phosphosilicate glass with one P to eight Si (modelled as Si32P4O74), reaction P-O + HBr → P-Br + H-O of one molecule with one P-O bond, at one 1.54 Å bond picked as typical, with the attacked P bonded to 4 O, and the leaving O to 1 P and 1 Si at an angle of 157° to the bond, at the transition state by r2SCAN+rVV10 (remark: the glass is a bond-switching model) => partial charge of the attacked phosphorus from Bader analysis 3.49 e, AIM charge on the departing oxygen atom -1.48 e, net atomic charge of the molecule's Br from Bader analysis -0.54 e, transferred-H Bader charge 0.65 e